Simulation summary

r2SCAN meta-GGA gives double perovskite La₂NiPtO₆ a formation energy of -2.38 eV/atom. r2SCAN meta-GGA predicts that MgRh₂S₄ (#227) has a volume of 18.5 Å^3/atom. r2SCAN meta-GGA gives MnTaO₄ (#13) a net magnetic moment μ of 0.00 μB per atom. r2SCAN meta-GGA predicts that a (001)-oriented Ti₄NbN₄ surface (#87) has a specific surface energy of 1.64 J/m2. r2SCAN meta-GGA gives Y6WO12 (R-3) a BTE-calculated LTC along the a axis at room temperature using r2SCAN of 4.09 W/(m·K), a b-axis lattice thermal conductivity at room temperature from the Boltzmann transport equation with r2SCAN of 4.09 W/(m·K), a c-axis lattice thermal conductivity at room temperature from the Boltzmann transport equation with r2SCAN of 5.41 W/(m·K), a phonon MFP at 50% of cumulative κL at room temperature from the Boltzmann transport equation with r2SCAN of 42.6 nm, a lattice contribution to the thermal conductivity at room temperature (directional average, single isotope per element, r2SCAN + BTE) of 4.53 W/(m·K) and a four-phonon scattering fraction for heat-carrying modes at room temperature from the Boltzmann transport equation with r2SCAN of 8.1 %. r2SCAN meta-GGA predicts that Ag₆MnTaSe₈ (#216) has a formation energy of -0.34 eV/atom. r2SCAN meta-GGA predicts that perovskite CaNbO₃ has a line resistivity at 8 nm linewidth and 300 K (square cross-section, r2SCAN with any spin-orbit coupling correction) of 35.8 micro-ohm cm, a Drude relaxation time at room temperature (r2SCAN, with any spin-orbit correction) of 12.8 fs, a phonon-limited resistivity at 77 K from the Ziman formula (r2SCAN, including any spin-orbit correction) of 1.53 micro-ohm cm, a Drude plasma frequency from r2SCAN, SOC-corrected where applicable of 4.06 eV, a (1/ρ)(dρ/dT) of the phonon-limited resistivity at room temperature in r2SCAN with any SOC correction of 0.464 % per K and a ratio of worst-direction to best-direction resistivity in r2SCAN, after any SOC correction of 1.24. r2SCAN+U gives orthorhombic Gd₂TiO₅ a volume of 13.9 Å^3/atom.